Calculated properties

| Compound | Case | Theory | Remark | F 1s binding-energy shift excluding final-state relaxation, relative to F bound to S in gaseous SF6 [eV] |
|---|---|---|---|---|
| clean h-La2O3(0001) surface | F atom (bonded to 2 La of the surface) of reacted SF6 (split into F4S (on La) and 2 × F (on La)), surface concentration Γ = 0.83 nm⁻² | r²SCAN ΔSCF on r²SCAN+rVV10 geometries | not checked against measurements; other products may be lower | -3.59 |